First-principles data

At the r2SCAN level, the (110) surface of Y3Ni6Ga2 [Im-3m] shows a r2SCAN-calculated hydrogen adsorption energy ΔE_H of -1.08 eV, a r2SCAN-calculated nitrogen adsorption energy ΔE_N of -2.43 eV and a r²SCAN adsorption energy difference ΔE_H* − ΔE_N* of 1.35 eV.

At the HSE06 level, ReAlGe [I4mm] shows a Nv*K* for holes (HSE06) of 2.3, a HSE06 hole effective mass along the lightest direction of 0.20 m_e, a HSE06 hole effective mass along the heaviest direction of 7.36 m_e, a minimum same-k energy spacing between the topmost valence band and the next near the valence band maximum in HSE06 of 1.01 eV, an assured p-type complexity factor at the HSE06 level of 2.3 and an assured m*_DOS,h (HSE06) of 0.52 m_e.

At the r2SCAN level, Ti2Co21B6(111) surface [Fm-3m] (slab: large) shows an adsorption energy of CH3 calculated with the r²SCAN functional of 0.33 eV.

At the r2SCAN+rVV10 level, Ag2CdSnTe4 [I-4] shows a calculated direct gap Eg^dir of 0.32 eV.

According to HSE06, Li2ZrTeO6 [R3] has a calculated energy gap of 4.99 eV. As measured, it has a band gap of 4.06 eV.

According to r2SCAN, Cu6CdO8 [Fm-3m] (remark: the magnetic order is undecided) has a largest atom-resolved magnetic moment of 0.45 Bohr magnetons, a net magnetization of 0.11 T, an abs((N_↑ − N_↓)/(N_↑ + N_↓)) at EF of 28 % and an energy gain of the FM state over the most stable alternative spin configuration of -8 meV per magnetic atom.

According to r2SCAN+rVV10, Y3Fe2Ru4 [P-1] has a net spin moment of 0.65 μ_B/atom.

According to r2SCAN+rVV10, LaSc3Se6 [P2_1/m] has a net spin moment of 0.00 μ_B/atom.

At the r2SCAN level, Gd3CoAl3Si2(10-10) surface [P-62m] (remark: on (10−10), next to Al, Gd and Si) shows an E_ads(dissociated H2, adjacent fragments, r2SCAN) of -1.10 eV.

At the an independent-particle absorption spectrum (r2SCAN+U, shifted to HSE06's gap) level, double perovskite barium manganese tungstate (gap: HSE06, wavelength: 589, thickness: 500) shows a calculated optical absorption edge minus bandgap of 0.19 eV, a refractive index at a wavelength of 589 nm of 2.19 and a birefringence Δn at 589 nm of 0.000.

At the r2SCAN level, K5BaTaP4(110) surface [Cc] (remark: may be polar) shows an E_surf of 0.38 J m⁻².

According to r2SCAN+rVV10, without spin-orbit coupling, over all directions, Mg2ZnS3 [Cc] has an electron effective mass of 0.26 m_e.

According to an optimally tuned hybrid (PBE-based), Y2Ti3O9 [Pnma] has an optimally tuned αSR of 22.4 % and a quadratic spread of the Wannier function used to tune the functional of 1.13 Å².

At the r2SCAN level, a (110) slab of TiSiO4 (titanium orthosilicate) [F-43m] shows an E_surf of 1.08 J m⁻².

At the r2SCAN level, InGa2AlO6 [Cm] shows a heat of formation of -2.28 eV/atom.

At the r2SCAN level, NiRhAs6 [Pmmn] (remark: 56% if the elements aren't told apart) shows a Wulff area ratio A_{hkl}/A_total for the dominant form of 21 %.

According to the study of doping limits (r2SCAN, against HSE06's band edges), CdPo (cadmium polonide) [F-43m] has a CBM energy minus n-type Fermi-level pinning energy of -1.21 eV, an E_pin(p-type) − E_VBM of -0.13 eV and a larger of the n-type and p-type doping limits of -0.13 eV.

At the r2SCAN level, Sc17Ir6WO36 [P1] shows a cell volume per atom of 11.7 Å3/atom.

According to r2SCAN+rVV10, AuSbS [Pnma] has a cell volume per atom of 25.8 Å3/atom.

At the r2SCAN level, Ba15CdTi24O64 [Cm] shows a calculated energy gap of 3.05 eV.

At the r2SCAN level, GdNi2Al3(20-21) surface [P6/mmm] shows an E_surf of 1.70 J m⁻².

At the r2SCAN level, Hf4RuCu(001) surface [P4/mmm] shows an E_surf of 1.86 J m⁻².

According to r2SCAN+rVV10, Tl9HoTe6(114) surface [I4/m] (remark: perhaps lowered by a distortion) has an E_surf of 0.35 J m⁻².

According to r2SCAN, Dy4S3Br [P63/mmc] (remark: 4f moments left out) has a net spin moment of 0.00 μ_B/atom.

According to r2SCAN, V2Ru3In [P-3m1] has a heat of formation of -0.23 eV/atom.

According to r2SCAN, Zr2NbGe2(221) surface [P4/mbm] has a workfunction of 4.00 eV.

According to r2SCAN, Hf4Bi3Te [Pmmn] has a cell volume per atom of 27.0 Å3/atom.

According to PBEsol, YSn2(130) surface [Cmcm] has a workfunction of 3.87 eV.

At the r2SCAN level, YSbSe3 [Pnma] shows a net spin moment of 0.00 μ_B/atom.

According to r2SCAN, ZrNiSi2 [Pbam] has an elastic shear modulus of 89 GPa and a tensile modulus of 227 GPa.

At the r2SCAN+rVV10 level, LaSn2 [Cmmm] shows a heat of formation of -0.75 eV/atom.

According to r2SCAN+rVV10, LaY2Te4 [Cmcm] has a volumetric mass density of 5.93 g/cc, a ΔE vs. competing phases of 20 meV per atom, a cohesive energy Ec of 5.00 eV/atom and a Fermi-level density of states of 0.40 per eV per atom.